- isolated Zn atom on free-standing monolayer 1H-MoS₂ containing a tilt grain boundary of misorientation angle 21.8° made of 5- and 7-membered rings with Mo-Mo homoelemental bonds: HSE06+rVV10 on r²SCAN+rVV10 geometries (remark: the same calculation in r2SCAN+rVV10 missed its lab check) binding energy (at its deepest site, against the free atom, positive if bound) 1.85 eV, energy relative to the free atom (at the transition state for passing through) -0.94 eV, energy relative to an adatom on the pristine sheet (at its deepest site) -1.64 eV, energy relative to an adatom on the pristine sheet (at the transition state for passing through) -0.73 eV
- one Ru atom on free-standing monolayer h-BN with a single B vacancy, at 2% biaxial tension: RPBE on r²SCAN+rVV10 geometries (remark: the same calculation in r2SCAN+rVV10 missed its lab check) binding energy (at its deepest site, against the free atom, positive if bound) 8.26 eV, energy relative to the free atom (at the transition state for passing through) -6.47 eV, energy relative to an adatom on the pristine sheet (at its deepest site) -7.72 eV, energy relative to an adatom on the pristine sheet (at the transition state for passing through) -5.94 eV
- cubic copper in Fm-3m, interstitial B paired with interstitial O, 108 atoms in the defect-free supercell: RPBE on rescaled r²SCAN geometries (remark: not checked against measurements; the lone B has another site of nearly the same energy) binding energy (of the most stable configuration found, positive if they attract) 0.410 eV
- single-atom Cu on a suspended graphene sheet with a 4O-substituted divacancy rim: HSE06+rVV10 on r²SCAN+rVV10 geometries (remark: the same calculation in r2SCAN+rVV10 missed its lab check) binding energy (at its deepest site, against the free atom, positive if bound) 0.54 eV, energy relative to the free atom (at the transition state for passing through) -0.03 eV, energy relative to an adatom on the pristine sheet (at its deepest site) -0.29 eV, energy relative to an adatom on the pristine sheet (at the transition state for passing through) 0.22 eV
- single Zr atom on freestanding 1H-MoSe₂ monolayer with an Se divacancy formed by removing the top and bottom Se atoms of one column: RPBE on r²SCAN+rVV10 geometries (remark: the same calculation in r2SCAN+rVV10 missed its lab check) binding energy (at its deepest site, against the free atom, positive if bound) 5.38 eV, energy relative to the free atom (at the transition state for passing through) -2.93 eV, energy relative to an adatom on the pristine sheet (at its deepest site) -3.49 eV, energy relative to an adatom on the pristine sheet (at the transition state for passing through) -1.04 eV
- isolated Rh atom on suspended defect-free graphene, strained 4% biaxially in tension: rev-vdW-DF2 on r²SCAN+rVV10 geometries (remark: the same calculation in r2SCAN+rVV10 missed its lab check) binding energy (at its deepest site, against the free atom, positive if bound) 2.18 eV, energy relative to the free atom (at the transition state for passing through) 4.46 eV
- one Ir atom on free-standing pristine monolayer 1H-WSe2, at 6% biaxial tension: HSE06+rVV10 on r²SCAN+rVV10 geometries (remark: the same calculation in r2SCAN+rVV10 missed its lab check) binding energy (at its deepest site, against the free atom, positive if bound) 6.12 eV, energy relative to the free atom (at the transition state for passing through) -4.23 eV
- one Ni atom on suspended single-layer 1H-MoTe₂ with one O substituting for Te on the upper side: rev-vdW-DF2 on r²SCAN+rVV10 geometries (remark: the same calculation in r2SCAN+rVV10 missed its lab check) binding energy (at its deepest site, against the free atom, positive if bound) 3.51 eV, energy relative to the free atom (at the transition state for passing through) -2.73 eV
- isolated Sb atom on substrate-free 1H-MoS₂ single layer with a same-side S vacancy pair on nearest-neighbour sites of the upper face: RPBE on r²SCAN+rVV10 geometries (remark: the same calculation in r2SCAN+rVV10 missed its lab check) binding energy (at its deepest site, against the free atom, positive if bound) 2.38 eV, energy relative to the free atom (at the transition state for passing through) 3.68 eV, energy relative to an adatom on the pristine sheet (at its deepest site) -2.58 eV, energy relative to an adatom on the pristine sheet (at the transition state for passing through) 3.48 eV
- 1T-PtSe₂ monolayer, free-standing, with one top-side Se point vacancy and one Cu atom: r²SCAN+rVV10 (remark: this method missed its lab check) binding energy (at its deepest site, against the free atom, positive if bound) 3.77 eV, energy relative to bulk Cu (at its deepest site) 0.36 eV, energy relative to an adatom on the pristine sheet (at its deepest site) -1.66 eV
- one nickel atom on an unsupported, defect-free monolayer of 1T-HfS₂: RPBE on r²SCAN+rVV10 geometries (remark: the same calculation in r2SCAN+rVV10 missed its lab check) binding energy (at its deepest site, against the free atom, positive if bound) 3.65 eV, energy relative to the free atom (at the transition state for passing through) -1.15 eV
- single scandium adatom on suspended monolayer GaS without defects: HSE06+rVV10 on r²SCAN+rVV10 geometries (remark: the same calculation in r2SCAN+rVV10 missed its lab check; a lower state that displaces an atom of the sheet isn't counted) binding energy (at its deepest site, against the free atom, positive if bound) 2.27 eV